PdCuBr<sub>6</sub> (C2/m, No. 12) / DFT (LDA) / near-Fermi-level density of states (DOS, window half-width ≈ 0.4 eV) 0.652 states/eV per atom
SrReO<sub>3</sub> (C2/m, No. 12) / DD-r2SCANH / calculated widest band gap in the vicinity of the Fermi level 2.641 eV / calculated occupied-unoccupied gap 2.641 eV
KNaTl2O2 (Cm), Pb substituting for Tl (site 1 of 2), 1 in 12 / r2SCAN+rVV10 / calculated widest band gap in the vicinity of the Fermi level 1.244 eV / calculated occupied-unoccupied gap 0.000 eV
SrMgIrO6 (P312) / AM05 / near-Fermi-level density of states (DOS, window half-width ≈ 0.4 eV) 0.548 states/eV per atom